With DFT (r2SCAN), we obtain for the (100) facet of orthorhombic K2InCl5·H2O in Pnma, No. 62 (top layer Cl, then O) an out-of-plane displacement of outer chlorine atoms (positive away from the slab centre) of -0.15 Å.
With DFT (r2SCAN), we obtain for the (110) facet of monoclinic SrTiVO5 in C2/c, No. 15 (top layer O, then SrV) an out-of-plane displacement of outer oxygen atoms (positive away from the slab centre) of -0.32 Å.
With DFT (r2SCAN), we obtain for the (010) facet of triclinic ScTi9N9 in P-1, No. 2 (top layer half a plane of Ti, then TiN) an out-of-plane displacement of outer titanium atoms (positive away from the slab centre) of -0.23 Å.
With DFT (r2SCAN), we obtain for the (110) facet of tetragonal Zr2CN in P4/mmm, No. 123 (top layer Zr2CN, then Zr2CN) an out-of-plane displacement of outer zirconium atoms (positive away from the slab centre) of -0.11 Å, an out-of-plane displacement of outer carbon atoms (positive away from the slab centre) of 0.04 Å and an out-of-plane displacement of outer nitrogen atoms (positive away from the slab centre) of -0.07 Å.
Calculations on the (100) facet of orthorhombic Mg2CdZn2Se5 in Imm2, No. 44 (top layer Mg2CdZn2Se5, then Mg2CdZn2Se5) with r2SCAN+rVV10 yield an out-of-plane displacement of outer cadmium atoms (positive away from the slab centre) of -0.45 Å, an out-of-plane displacement of outer magnesium atoms (positive away from the slab centre) of -0.38 Å and an out-of-plane displacement of outer zinc atoms (positive away from the slab centre) of -0.52 Å.
Calculations on the (101) facet of tetragonal Ti2Ni2GaSb in I-42d, No. 122 (top layer half a plane of Ni, then TiSb, Ni and TiGa) with DFT (r2SCAN) yield an out-of-plane displacement of outer nickel atoms (positive away from the slab centre) of -0.22 Å.
Calculations on the (001) surface of V2O5 in Pnma (ending in V over 2 O (out of VO2), O, V (out of VO2) and 2 O) with r2SCAN+rVV10 yield an out-of-plane displacement of outer vanadium atoms (positive away from the slab centre) of -1.22 Å.
With r2SCAN+rVV10, we obtain for the (010) facet of monoclinic C5H6O6U in P2_1/c, No. 14 (top layer H, then H, H, HC (out of H3C), O, O (out of CO), half a plane of C, half a plane of C, half a plane of C, C (out of CO), 2 H (out of H3C), 2 O and O) an out-of-plane displacement of outer hydrogen atoms (positive away from the slab centre) of -0.62 Å.
Calculations on the (112) facet of tetragonal CaZnF4 in I4_1/a, No. 88 (top layer F, then 2 F) with DFT (r2SCAN) yield an out-of-plane displacement of outer fluorine atoms (positive away from the slab centre) of 0.05 Å.
With DFT (r2SCAN), we obtain for the (0001) facet of rhombohedral Hf2ZrN2 in R-3m, No. 166 (top layer Hf, then N) an out-of-plane displacement of outer hafnium atoms (positive away from the slab centre) of -0.03 Å.
With DFT (r2SCAN), we obtain for the (11-20) surface of GaAlP2 in R3m (ending in GaAlP2 over GaAlP2) an out-of-plane displacement of outer gallium atoms (positive away from the slab centre) of -0.43 Å, an out-of-plane displacement of outer aluminum atoms (positive away from the slab centre) of -0.42 Å and an out-of-plane displacement of outer phosphorus atoms (positive away from the slab centre) of 0.18 Å.
With DFT (r2SCAN), we obtain for the (101) facet of tetragonal Zr2Co in I4/mcm, No. 140 (top layer Zr, then Co) an out-of-plane displacement of outer zirconium atoms (positive away from the slab centre) of -0.11 Å.